one N2 molecule on free-standing monolayer 1H-MoS2 with a vacancy of one Mo and three of its S neighbours (cut from the upper face) (chemisorbed) was studied in r²SCAN+rVV10 (remark: the defect has reconstructed, with an atom moved to another site; one such state, which may not be the lowest), where its height of its centre of mass above the sheet's mid-plane equals 2.28 Å, its in-plane distance from the molecule's centre of mass to the defect centre equals 1.88 Å, its molecular-axis tilt from the membrane normal equals 31 °, its net Bader charge on the molecule equals -0.12 e, its closest N(molecule)···Mo(sheet) contact equals 2.21 Å and its d(N–N) in the molecule equals 1.106 Å. N<sub>2</sub>H<sub>4</sub> adsorbed on the (211) face of rhodium with an existing adlayer of 1.7 EtCp/nm² (slab cell with a surface area of 1.78 nm²) was studied in optB88-vdW//rev-vdW-DF2 (remark: the same calculation in rev-vdW-DF2 missed its lab check on clean surfaces; the clean surface's cell may differ in width), where its shift in adsorption energy vs. the clean surface (positive if weaker) equals 0.31 eV. Within r²SCAN+rVV10, SiMe4 adsorbed on fluorinated rutile TiO2(110), with 5.2 terminal F and 5.2 bridging F per nm² (non-dissociative adsorption, θ = 0.87 nm⁻²) (remark: the surface is metastable, as it has a lower form) is found to have a minimum non-bonding separation of adsorbate H from surface Ti of 3.51 Å. a cluster of 5 indium atoms on an octahedrally coordinated (1T) SnS<sub>2</sub> monolayer (lowest total energy among the structures sampled, no cluster-surface reaction) was studied in PBEsol (remark: the same calculation in r2SCAN+rVV10 missed its lab check), where its E<sub>b</sub> = [n E<sub>adatom</sub>/slab − E<sub>cluster</sub>/slab − (n − 1) E<sub>slab</sub>]/n equals -0.19 eV, its energy to remove one atom from the cluster as an isolated adatom equals -0.28 eV, its average binding energy per atom of the supported cluster, free-atom reference (positive = bound) equals 2.38 eV and its energy to split into supported clusters of 3 and 2 atoms equals -0.33 eV. Within rev-vdW-DF2, the band of the scissor of CH2 bonded to C and three Mo (one mode per cell) at the reacting site after the step ZnEt2 → ZnEt* + Et* on clean Mo(110) (1.1 nm² per periodic cell) (remark: such values missed their lab check in r2SCAN+rVV10; the product may have lower forms) is found to have a harmonic frequency of 1272 cm⁻¹. The etch step (*O)3Si(OH) + HF(g) + NH3(g) → (*O)3SiF + H2O(g) + NH3(g) (HF replacing OH, with NH3 as the proton's relay) on trimethylsilylated amorphous SiO<sub>2</sub> (2.1 OSi(CH3)3 nm⁻², 2.1 OH nm⁻²) (initial coordination shell of the reacting Si: 4 O at 1.60, 1.61, 1.62 and 1.65 Å, scissile bond 1.62 Å, supercell area 1.45 nm²) was studied in HSE06-D3(BJ)//r²SCAN+rVV10 (remark: r2SCAN+rVV10 missed its lab check on barriers; one patch of a glass that a learned potential made; one site of one small amorphous model), where its saddle-point energy relative to the separated-reactant asymptote equals -0.36 eV and its reverse barrier from the adsorbed products equals 0.89 eV. the reaction RuCl2(CO)3* → RuCl(CO)3* + Cl* on Ru(0001) precovered with 13.8 Al per nm² (1.02 nm² cell) was studied in RPBE//rev-vdW-DF2, where its transition-state energy referenced to the vapour-phase reactant equals -1.80 eV and its transition-state destabilisation relative to the clean surface, both energies referenced to the gas (positive = less stable) equals 0.88 eV. gaseous AlCl(NiPr2) (name: chloro(diisopropylamido)aluminium) was studied in binary-encounter-Bethe (BEB) theory on G0W0 levels//ωB97X-D3(BJ) (remark: not checked against measurements), where its electron-impact ionisation rate coefficient for Maxwellian electrons at kT = 2 eV equals 8.4e-16 m³/s, its electron-impact ionisation rate coefficient for Maxwellian electrons at kT = 3 eV equals 6.1e-15 m³/s, its electron-impact ionisation rate coefficient for Maxwellian electrons at kT = 5 eV equals 3.8e-14 m³/s and its electron-impact ionisation rate coefficient for Maxwellian electrons at kT = 10 eV equals 1.9e-13 m³/s. chlorine substituting for oxygen in amorphous indium zinc oxide with In:Zn = 5:1 (O site originally coordinated by three In atoms at 2.04, 2.07 and 2.11 Å) was studied in HSE06 (relaxed in HSE06) (remark: a learned potential made the glass; not checked against measurements; one site in one model; it settled at another place or with other bonds), where its Fermi level, counted upwards from the conduction band minimum, at which the ion takes two electrons and parts into a neutral O vacancy and a distant ion (charge +1) equals 1.01 eV. The (F<sub>O</sub>–P<sub>Si</sub>) defect complex in ZrSiO<sub>4</sub> in I4<sub>1</sub>/amd (charge -1, spin 1/2, about C1 symmetry, nucleus: O with 1 Si at 1.62 Å and 2 Zr at 2.12 to 2.33 Å, 2.33 Å from the atom with the most spin) was studied in r²SCAN on HSE06 geometries (remark: this charge is never the stable one), where its electric quadrupole interaction constant eQV_zz/h of O-17 equals -2.74 MHz and its Voronoi spin population of the atom equals 0.011 electrons. The Hg<sub>Hf</sub> defect in monoclinic HfO<sub>2</sub> (charge -1, spin 1/2, about C1 symmetry, nucleus: Hg with 6 O at 2.12 to 2.40 Å, part of the defect, 2.21 Å from the atom with the most spin) was studied in r²SCAN on HSE06 geometries (remark: the isotropic part lacks core polarization), where its ¹⁹⁹Hg isotropic hyperfine coupling constant A<sub>iso</sub> equals -1304 MHz and its anisotropic ¹⁹⁹Hg hyperfine constant b (A∥ = a + 2b) equals -117 MHz. CF<sub>2</sub> adsorbed on GaN(0001) with 3/4 of the surface Ga atoms capped by H (coverage 0.95 per nm², reacted: CHF2 (with H from the surface, on Ga)) was studied in RPBE-D3//r²SCAN+rVV10 (remark: not checked against measurements; the slab has an unscreened polarization field; other products may be lower), where its reactive adsorption energy from the gas (negative if exothermic) equals -2.46 eV. The reaction Si-H + H2S → Si-SH + H2 of one molecule with one Si-H bond in hydrogenated amorphous silicon, with 10% H (modelled as H12Si108) (at one 1.49 Å bond picked as typical, with the attacked Si bonded to 2 H and 2 Si, and the leaving H to 1 Si) was studied in r²SCAN on r²SCAN+rVV10 geometries (remark: not checked against measurements; a learned potential made the glass; some cells of the glass have a lower form), where its relative energy ΔE of the reactant complex (free gas + empty glass = 0) equals 0.54 eV. An O atom (bonded to 2 In and 2 Zn; 2.93 Å from the defect) at an O vacancy (charge +2; the missing O was bonded to 3 In and 1 Zn; nearest metals Zn at 2.4 Å, In at 2.4 Å, In at 2.5 Å, In at 2.7 Å and In at 2.9 Å) in amorphous oxide with a metal composition of In:Ga:Zn = 1:3:6 was studied in r²SCAN (remark: such values missed their lab check; a learned potential made the glass; includes a lasting rearrangement of the glass; the sign means little, as η is near 1), where its nuclear quadrupole coupling constant C_Q of ¹⁷O equals -4.30 MHz and its asymmetry parameter of the nuclear quadrupole interaction equals 0.94. the gas-phase ion-pair formation e⁻ + WHEt5 → WEt5⁺ + H⁻ + e⁻ was studied in B2GP-PLYP-D3(BJ)//ωB97X-D3(BJ) (remark: not checked against measurements), where its thermochemical reaction threshold ΔE(0 K) equals 7.49 eV. Within LAK on r²SCAN geometries, an O atom (bonded to 2 Ga and 2 Zn; to 2 Ga and 1 Zn without the defect; 3.01 Å from the defect) at an O vacancy (charge 0; the missing O was bonded to 2 In and 1 Ga; nearest metals Ga at 1.5 Å, In at 1.7 Å, In at 2.2 Å, Ga at 3.3 Å and Ga at 3.5 Å) in amorphous oxide with a metal composition of In:Ga:Zn = 1:1:2 (remark: such values missed their lab check; a learned potential made the glass) is found to have a nuclear quadrupole coupling constant C_Q of ¹⁷O of 2.94 MHz. Within rev-vdW-DF2, AlHI* → AlI* + H* on the Al-terminated D0₂₃ ZrAl<sub>3</sub>(110) surface (remark: this method missed its lab check) is found to have an intrinsic activation energy of the surface step, from the adsorbed reactant of 0.28 eV. the aqueous reaction HCl + Ge(GeH3)3(OGeH3) → GeCl(GeH3)3 + GeH3(OH) (undissociated molecules at 1 mol/L in pure water, no explicit solvent) was studied in ωB97M-V/SMD//B3LYP-D4 (remark: checked against only a few measurements), where its G(products) − G(reactants) at 25 °C equals -66.2 kJ mol⁻¹ and its E<sub>el</sub>(products) − E<sub>el</sub>(reactants) equals -64.6 kJ mol⁻¹. Within LAK on r²SCAN geometries, a Ga atom (bonded to 5 O; 3.78 Å from the defect) at an O vacancy (charge +2; the missing O was bonded to 3 Ga; nearest metals Ga at 1.7 Å, Ga at 2.1 Å, Ga at 2.8 Å, Ga at 3.1 Å and Ga at 3.6 Å) in amorphous Ga2O3 (remark: such values missed their lab check; a learned potential made the glass; includes a lasting rearrangement of the glass) is found to have a ⁷¹Ga C_Q of -19.3 MHz. The (O<sub>N</sub>–Ti<sub>Al</sub>) defect complex in AlN (charge +1, spin 1/2, about Cs symmetry, nucleus: Al with 3 N at 1.85 to 1.88 Å and 1 O at 1.93 Å, 3.08 Å from the atom with the most spin) was studied in DD-PBE0 on HSE06 geometries (remark: the isotropic part lacks core polarization), where its ²⁷Al isotropic hyperfine coupling constant equals 4.28 MHz and its b(²⁷Al) = (A<sub>∥</sub> − A<sub>iso</sub>)/2 equals 0.53 MHz. An O atom (bonded to 1 In, 2 Ga and 1 Zn at 1.88 to 2.26 Å) in amorphous oxide with a metal composition of In:Ga:Zn = 1:2:1 (sample 7, generated by quenching, no defect introduced) was studied in r²SCAN (remark: such values missed their lab check; a learned potential made the glass), where its nuclear quadrupole coupling constant C_Q of ¹⁷O equals 3.26 MHz and its asymmetry parameter of the nuclear quadrupole interaction equals 0.44. Within RPBE//rev-vdW-DF2, HBr* → Br* + H* bond scission on Si-terminated NbSi<sub>2</sub> (10-12) pre-covered with 6.5 Br nm⁻² (slab cell with a surface area of 1.53 nm²) (remark: the surface itself rearranges) is found to have an intrinsic activation energy of the surface step, from the adsorbed reactant of 1.09 eV, a reverse barrier referenced to the products adsorbed separately of 1.25 eV and a transition-state energy referenced to the vapour-phase reactant of 1.13 eV. Pca2₁ Hf<sub>0.25</sub>Zr<sub>0.75</sub>O<sub>2</sub> with 6.25% Sr on cation sites, compensated by vacancies on 3.12% of O sites (stress-free, one Zr<sub>23</sub>Hf<sub>7</sub>Sr<sub>2</sub>O<sub>62</sub> SQS, monodomain, 1 = long axis, 3 = polarization direction with fluorite as the nonpolar reference) was studied in LDA (remark: not checked against measurements), where its stiffness coefficient C44 equals 83 GPa, its stiffness coefficient C55 equals 78 GPa and its stiffness coefficient C66 equals 105 GPa. Within r²SCAN+rVV10, a C atom (in C2H5O; bonded to 2 H, O and C) of reacted EtOH (split into C2H5O (on Al) and H (on O)) on clean amorphous Al<sub>2</sub>O<sub>3</sub> surface (θ = 0.90 nm⁻²) (remark: one small patch, and a learned potential made the glass; other products may be lower) is found to have a shortest C–H bond of 1.09 Å, a C-H bond length (max) of 1.10 Å, a bonded C–O distance of 1.43 Å, a carbon–carbon bond length of 1.51 Å and a vertical offset Δz from the highest non-H atom of the pre-adsorption surface of 2.0 Å. Within r²SCAN, a metal with a share of the trapped electrons at an O vacancy (charge 0) in amorphous indium gallium oxide with an atomic In:Ga ratio of 3:1 (remark: such values missed their lab check, which had only other elements; a learned potential made the glass; most sites may ionize in a larger cell; some sites aren't minima in HSE06; some sites include a lasting rearrangement of the glass) is found to have an average absolute ¹¹⁵In quadrupole coupling constant C_Q for the 14 sites where In is bonded to 5 O of 195 MHz. Within harmonic transition-state theory on rev-vdW-DF2, Mo(NH<sub>2</sub>)(PF<sub>3</sub>)<sub>4</sub>* → Mo(PF<sub>3</sub>)<sub>4</sub>* + NH<sub>2</sub>* on the Mo/N-terminated β-Mo<sub>2</sub>N(001) surface (remark: this method missed its lab check on barriers; only an estimate, as no saddle converged) is found to have a decadic logarithm of the forward rate coefficient in s⁻¹ at 200 °C of 3.4, a decadic logarithm of the forward rate coefficient in s⁻¹ at 300 °C of 5.2, a decadic logarithm of the forward rate coefficient in s⁻¹ at 400 °C of 6.5 and a log10 of the reverse rate coefficient in s⁻¹ per surface site at 300 °C, for unit coverages of the reacting species of 3.1. Al on Hf's site near the interface of monoclinic HfO2(001) on amorphous SiO2 (0.6 Å into the monoclinic HfO2 from interface 2, at a site bonded to 7 O) was studied in HSE06 (remark: one site in one model; involves a charge at which the stack's own anions bond to each other; this method missed its lab check), where its effective correlation energy U_eff at charge state 0 equals 0.05 eV. Within r²SCAN, a Zn atom (bonded to 4 O; 3.86 Å from the defect) at an O vacancy (charge +2; the missing O was bonded to 4 Zn; nearest metals Zn at 1.9 Å, Zn at 2.0 Å, Zn at 2.1 Å, Zn at 2.9 Å and Zn at 3.3 Å) in amorphous indium zinc oxide with an atomic In:Zn ratio of 1:5 (remark: such values missed their lab check; a learned potential made the glass) is found to have a ⁶⁷Zn quadrupolar coupling constant C_Q of 24.1 MHz and an asymmetry parameter of the nuclear quadrupole interaction of 0.19. Within rev-vdW-DF2, the reaction Al(CH3CH(CH2)CH3)(dmap)* → Al(CH3CH(CH2)CH3)* + dmap* on Al-terminated Ni2Al3(10-11) (dmap: 1-dimethylamino-2-propoxide) (remark: this method puts whole depositions too far uphill) is found to have a reaction energy at infinite separation of the adsorbed species of -0.17 eV. rock-salt MgO with 1 Al for Mg and 1 Li for Mg in 16 formula units (lowest arrangement found, stress-free, space group I4/mmm, pseudocubic axes a ≤ b ≤ c) was studied in PBEsol on r²SCAN+rVV10 geometries (remark: this method missed its lab check), where its clamped-ion permittivity ε<sub>∞</sub>,a equals 3.15, its high-frequency dielectric constant along b equals 3.15 and its optical dielectric constant along the c axis equals 3.15. the nucleophilic cleavage by F⁻ of the Si–N bond in the Si(NH<sub>2</sub>)<sub>2</sub>(OH)-NHSiH<sub>3</sub> cluster model of Si3N4 in aqueous media (microsolvated by 2 extra waters, 1 mol/L etchant, associative route) was studied in PBE0-D3(BJ)/SMD//B3LYP-D4 (remark: this method missed its lab check; the change with temperature is unreliable; ωB97M-V's Si-N barriers are far below those from measured etch rates), where its per-bond log10 TST rate (rate in s⁻¹) for 1 M etchant at T = 80 °C equals 2.1. The reaction InMe3 → InMe2* + Me* (dissociative adsorption) on clean W(110) (in-plane supercell area 1.13 nm²) was studied in r²SCAN+rVV10 (remark: not checked against measurements; other bonds change too), where its reaction energy ΔE, separated reactants → product equals -4.18 eV.